First-principles data

According to r2SCAN+rVV10, C9H9Cl3 (space group P-1) has a modulus of rigidity (G) of 5.2 GPa, a Young's modulus (Y) of 13.7 GPa, a Poisson's ratio σ of 0.33, a volumetric mass density of 1.68 g/cc, a bulk modulus −V(∂P/∂V) of 12.6 GPa and a universal elastic anisotropy index of 18.